First-principles data

Q: What does r2SCAN give for monoclinic Al3Mo2V4 (C2/m, no. 12)?
A: The resistivity times mean free path along worst axis is 24.5 ×10⁻¹⁶ Ω m².

Q: What does r2SCAN give for trigonal V2AgAsO8 (P-3m1, no. 164)?
A: The field gradient Vzz (As) is 0.33 ×10²¹ V/m², the field gradient's asymmetry (As) is 0.00, the quadrupole coupling size (As) is 2.50 MHz and the highest NQR line (As) is 1.25 MHz.

Q: What does r2SCAN+rVV10 shifted to the HSE06 gap give for triclinic AuSe2Br6 (P-1, no. 2)?
A: The refractive index at 589 nm (at 37° from a) is 2.10, the refractive index at 589 nm (at 53° from b) is 2.69 and the refractive index at 589 nm (at 40° from b) is 3.42.

Q: What does r2SCAN+U give for monoclinic CrV2P3O12 (C2/c, no. 15)?
A: The volume is 11.8 Å³ per atom.

Q: What does r2SCAN + SOC give for LaSiTe3 (P21/c)?
A: The valence spin splitting is 0.00 meV, the valence spin splitting coefficient α is 0.00 eV Å, the conduction spin splitting is 0.00 meV and the conduction spin splitting coefficient α is 0.00 eV Å.

Task: estimate the r2SCAN result for tetragonal Pd3WTi4 (P4/mmm, no. 123).
Answer: states at the Fermi level 0.83 per eV per atom

Task: estimate the r2SCAN+U result for monoclinic Ni5P6O22 (P21/c, no. 14).
Answer: elastic constant (C44) 44.1 GPa, elastic constant (C55) 34.5 GPa, elastic constant (C66) 43.9 GPa, elastic constant (C15) 1.6 GPa, elastic constant (C25) 0.3 GPa and elastic constant (C35) -10.1 GPa

Q: What does r2SCAN give for Zr2SbAs (P63/mmc)?
A: The states at the Fermi level is 0.28 per eV per atom.

Q: What does r2SCAN give for hexagonal ZnTi5 (P-62m, no. 189)?
A: The mean Bader charge (Ti) is 0.24 e and the mean Bader charge (Zn) is -1.22 e.

Task: estimate the r2SCAN result for orthorhombic AlNa3P2 (Ibam, no. 72).
Answer: mean electron mass 0.50 electron masses

Task: estimate the r2SCAN shifted to the HSE06 gap result for monoclinic V2Eu3O8 (C2, no. 5).
Answer: refractive index at 589 nm (perpendicular to the ab plane) 1.09, refractive index at 589 nm (along a) 1.11 and refractive index at 589 nm (along b) 1.25

Q: What does r2SCAN+U give for tetragonal Ni2CaO4 (I41/amd, no. 141)?
A: The magnetisation is 0.29 T.

Task: estimate the r2SCAN result for orthorhombic InAu3Ba4 (Pmm2, no. 25).
Answer: computed band gap with spin-orbit coupling 0.00 eV

Q: What does r2SCAN+rVV10 give for BaAg2GeTeSe3 (P1)?
A: The hole mass (at 15° from the normal to the ab plane) is 0.29 m_e, the hole mass (at 15° from [1−11]) is 0.38 m_e and the hole mass (at 21° from [10−1]) is 0.73 m_e.

Q: What does r2SCAN shifted to the HSE06 gap give for Ra2NpN3 (Cmme)?
A: The refractive index at 589 nm (along a) is 3.47, the refractive index at 589 nm (along b) is 2.59 and the refractive index at 589 nm (along c) is 2.34.

Task: estimate the r2SCAN result for cubic BiPtHf6 (Pm-3, no. 200).
Answer: electrons per atom (filled shells, Hf 5d) 3.1, band centre from the Fermi level (filled shells, Hf 5d) -1.64 eV, electrons per atom (filled shells, Pt 5d) 8.8, band centre from the Fermi level (filled shells, Pt 5d) -3.55 eV, electrons per atom (filled shells, Bi 6s) 1.5 and band centre from the Fermi level (filled shells, Bi 6s) -12.27 eV

Task: estimate the r2SCAN result for trigonal Ga2MnNb3C2 (P3m1, no. 156).
Answer: resistivity times mean free path along worst axis 40.8 ×10⁻¹⁶ Ω m² and spin polarisation of current -14 %

Q: What does r2SCAN+rVV10 give for hexagonal K3PoS2 (P-62m, no. 189)?
A: The plasma frequency is 2.66 eV, the rms Fermi velocity is 5.90 ×10⁵ m/s, the resistivity times mean free path is 83.3 ×10⁻¹⁶ Ω m², the lowest plasma frequency is 0.14 eV, the highest plasma frequency is 4.60 eV and the resistivity times mean free path along best axis is 28.5 ×10⁻¹⁶ Ω m².

Task: estimate the r2SCAN+rVV10 result for orthorhombic HgH2SeBr2 (Cmc21, no. 36).
Answer: hole mass (along a) 1.3 m_e, hole mass (along c) 2.3 m_e and hole mass (along b) 8.0 m_e

Q: What does r2SCAN give for hexagonal Ni6HfGe4 (P-6m2, no. 187)?
A: The shear modulus is 61.8 GPa, the Young's modulus is 166 GPa, the Poisson ratio is 0.35, the density is 9.56 g/cm³, the hydrostatic bulk modulus is 181 GPa and the universal anisotropy index is 0.21.

Task: estimate the r2SCAN+rVV10 result for trigonal CaTlKBr6 (P-31c, no. 163).
Answer: quadrupole coupling size (Br) 197 MHz and highest NQR line (Br) 101 MHz

Q: What does r2SCAN give for rhombohedral GaCuRu2Sc4 (R-3m, no. 166)?
A: The plasma frequency is 4.50 eV, the rms Fermi velocity is 4.96 ×10⁵ m/s, the resistivity times mean free path is 12.8 ×10⁻¹⁶ Ω m², the lowest plasma frequency is 4.21 eV, the highest plasma frequency is 4.64 eV and the resistivity times mean free path along best axis is 12.1 ×10⁻¹⁶ Ω m².

Task: estimate the r2SCAN result for orthorhombic MnBa2S3F2 (Pnma, no. 62).
Answer: volume 22.7 Å³ per atom

Task: estimate the r2SCAN+rVV10 result for cubic CsGeBr3 (Pm-3m).
Answer: mean Bader basin volume (Cs) 38.9 Å³, mean Bader basin volume (Ge) 16.8 Å³ and mean Bader basin volume (Br) 36.7 Å³